Computed values

| crystal | space group | system | theory | remark | result |
|---|---|---|---|---|---|
| TiGeN2O | Cc | - | r2SCAN | - | mean atomic volume 15 Å3/atom |
| MnPtCuAl | F-43m, #216 | - | PBEsol | - | N(E) within ~0.2 eV of E_F 0.486 states/eV per atom; average Fermi velocity 5.478 10⁵ m/s; spin polarization ratio near the Fermi energy -26.48 %; Hill shear modulus 36.06 GPa; Young's modulus (Voigt–Reuss–Hill average) 100.9 GPa; C11 171.8 GPa |
| Zn3GeSb4 | I-42m | neutral Zn vacancy (site 1 of 2), 32-atom cell | PBEsol | - | N(E) within ~0.4 eV of E_F 0.465 states/eV per atom |
| ordered Sc0.25In0.125Al0.625N | Pm, #6 | neutral N vacancy defect (VN) (site 4 of 8), 32-atom simulation cell | r2SCAN | doubtful | M_tot per cell 0.500 μB; maximum spin magnetic moment on a single atom 0.070 μB |
| AgBO2 | C2/m, #12 | neutral O vacancy defect (VO) (site 1 of 2), relative to the pure elements, supercell of 32 atoms | WC | doubtful: it includes the strain energy of another functional's geometry | E_f 4.9 eV |
| SbSe2 | P-3m1, #164 | - | vdW-DF2 | doubtful: it relaxed to a cell whose proportions differ from the given one's by over 8% | N(E) within ~0.2 eV of E_F 0.831 states/eV per atom; average Fermi velocity 3.999 10⁵ m/s |
| CdZn2SeTe2 | I-4m2, #119 | - | PET-OMat-S (machine-learned potential) | - | B_0 43 GPa |
| Mg5ZnGa2 | P63/mmc | In substituting for Zn, 1 in 6 | N12 | doubtful: it includes the strain energy of another functional's geometry | substitutional energy 0.5 eV |
| MnAu8Cu2 | C2/m | - | BEEF-vdW | - | N(E) within ~0.4 eV of E_F 0.304 states/eV per atom; spin polarization ratio near the Fermi energy -8.30 %; maximum spin magnetic moment on a single atom 3.984 μB |
| TlCuZrSe3 | Cmcm, #63 | neutral Zr antisite on the Tl site (ZrTl), 36-atom simulation cell | HSE06 | - | calculated largest eigenvalue gap in the neighborhood of the Fermi level 0.542 eV; calculated HOMO-LUMO gap 0.000 eV |
| Pt3Ag7 | Pmm2 | (110) surface, 9.2 Å film | PET-OMAD-S (machine-learned potential) | - | surface energy 1.1 J/m^2 |
| HPN2 | P212121 | - | HISS | - | calculated min. direct gap 7.082 eV |
| SrRhCoAs2(100) surface | I-4m2, #119 | 7.8 Å thick | PBEsol | - | N(E) within ~0.2 eV of E_F 0.502 states/eV per atom |
| ordered Cs0.5Rb0.5ZnP(11-20) surface | P-3m1, #164 | 10.2 Å thick | LDA | - | conduction band minimum below the vacuum level 2.5 eV |
| Y2Ni2Ga | Immm | (010) surface, 5.3 Å film | r2SCAN+rVV10 | - | work function Φ 3.8 eV |
| Hf4NO | P-1, #2 | neutral interstitial B atom (B(i)), 36-atom simulation cell | r2SCAN | - | maximum displacement of a host atom from its unrelaxed position 0.146 Å |